Calculated properties

We ran DFT (r2SCAN) on an interstitially incorporated O₂ molecule in amorphous-phase InGaZnO₄ (at a site beside a void where it rests at charge 0 as a triplet O2 molecule, with O bonded to no metal, and O bonded to no metal, Fermi level at the conduction band minimum, against O2 gas) (remark: a learned potential made the glass; not checked against measurements, and a related check on crystals missed; without dispersion; one site in one model) and found that its formation energy (charge 0) is -0.05 eV.
When Ru(0001) with adsorbed SiHOC(CH₃)(CHC(CH₃)(O)) is calculated with RPBE//rev-vdW-DF2 (remark: the same calculation in rev-vdW-DF2 missed its lab check), the formation energy (against CH4(g), H2O(g), SiH4(g) and H2(g)) is 5.15 eV.
When OH(ads) on Cl-precovered Mo(110) with an Cl areal density of 5.3 × 10^14 cm⁻² (1.12 nm² cell) is calculated with optB88-vdW//rev-vdW-DF2 (remark: the same calculation in rev-vdW-DF2 missed its lab check on clean surfaces), the formation energy (against H2O(g) and H2(g)) is -1.17 eV and the change in adsorption energy from the clean surface (positive if weaker) is 0.30 eV.
We ran r2SCAN+rVV10//rev-vdW-DF2 on adsorbed cyclo-CCCCHCHCH on the (211) surface of rhodium (remark: the same calculation in rev-vdW-DF2 missed its lab check; the slab's lower magnetic state isn't used) and found that its formation energy (against CH4(g) and H2(g)) is 6.88 eV.